First-principles data

| crystal | case | method | remark | result |
|---|---|---|---|---|
| reaction cymene* → cyclo[C(C(CH3)2)CHCHC(CH3)CHCH]* + H* on Ru(10-11) | cymene: p-cymene | optB88-vdW//rev-vdW-DF2 | the same calculation in rev-vdW-DF2 missed its lab check | transition-state energy relative to the adsorbed reactant 0.23 eV; apparent activation energy relative to the gas-phase reactant -2.59 eV |
| reaction Al(acac)(CH3)* → Al(acac)* + CH3* on Mo(110) | acac: acetylacetonate | r2SCAN+rVV10//rev-vdW-DF2 | the same calculation in rev-vdW-DF2 missed its lab check | transition-state energy relative to the adsorbed reactant 1.12 eV |